Calculated properties

Task: estimate the PBEsol result for Fe substituting for Rh in RhCo2Ni3Al6 in P4mm (1 in 4).
Answer: a-axis lattice constant 2.865 Å, lattice parameter c 17.19 Å, mean distance between the dopant and its 14 nearest neighbours 2.665 Å and change in average atomic volume -0.622 %